Computed values

1. Ga4SiO8 in C2/m, (110) surface, 8.5 Å film: TM (remark: doubtful: it includes the strain energy of another functional's geometry) surface energy 1.38 J/m2
2. (100)-oriented BaPt2Zn2 surface in I4/mmm, No. 139, 10.8 Å thin film: BEEF-vdW (remark: doubtful: it includes the strain energy of another functional's geometry) surface energy 0.86 J/m2